DFT results

Crystal & Symmetry & System & Method & Remark & Result \\
\hline
MgCdRh$_{8}$Zn$_{4}$Si$_{2}$ & I4/mmm, No. 139 & +3% [001]/[100] shear strain & PET-OMAD-S (machine-learned potential) & - & strain energy E$_{s}$ 3.942 meV atom⁻¹; shear stress component 3.123 GPa \\
RbNbCl$_{6}$ & C2/m, No. 12 & - & vdW-DF-C09 & - & formation energy -1.79 eV atom⁻¹ \\
Eu2H3Cl & P-3m1 & +1.6% biaxial strain in the (0001) plane & GAM & - & maximum atom-resolved spin moment 6.764 Bohr magnetons; strain energy E$_{s}$ 2.003 meV atom⁻¹; ⟨σ$_{∥}$⟩ (tension positive) 1.373 GPa \\
WCo$_{3}$Si$_{5}$ & I$\bar{4}$m2, No. 119 & - & PBEsol & - & density of electronic states g(E) within roughly 0.2 eV on either side of the Fermi level 0.279 states/eV per atom; G$_{Hill}$ 89.42 GPa; Young's modulus (Voigt–Reuss–Hill average) 234.3 GPa; single-crystal elastic constant C11 343.0 GPa; single-crystal elastic constant C12 124.7 GPa; single-crystal elastic constant C13 154.0 GPa \\
RbAgC$_{2}$ & P4$_{2}$/mmc, No. 131 & - & HSE12s & doubtful & hole effective mass (harmonic mean over directions) 1.306 m_e \\
CuPTe3 & P42/mnm & -2.25% biaxial strain in the (001) plane & r2SCAN & - & volume 27.2 A^3/atom \\
MgAl2GeN4 & I-42m & - & PBEsol & - & volume 11.2 A^3/atom \\
NdCuGa$_{3}$ & I4mm, No. 107 & - & PBEsol & - & magnetic moment per atom 0.68 Bohr magnetons per atom \\
In$_{3}$GaSe$_{4}$ & P3m1, No. 156 & - & r2SCAN+D4 & - & volume 28.5 A^3/atom \\
MnNiF6 & R-3 & - & r2SCAN & - & single-crystal elastic constant C44 62.19 GPa; maximum atom-resolved spin moment 2.651 Bohr magnetons; VRH Poisson's ratio 0.121; longitudinal wave velocity of the polycrystalline aggregate 4.779 km/s; v$_{t}$ (polycrystal) 3.137 km/s; θ$_{D}$^el 454.3 K \\
C$_{26}$H$_{16}$ & P$\bar{1}$, No. 2 & at 2 GPa & vdW-DF2 & - & softest optical mode frequency at q = 0 (negative if unstable) 53.75 1/cm \\
Bi$_{2}$O$_{2}$Te & I4/mmm, No. 139 & - & LDA & - & density of electronic states g(E) within roughly 0.2 eV on either side of the Fermi level 0.068 states/eV per atom \\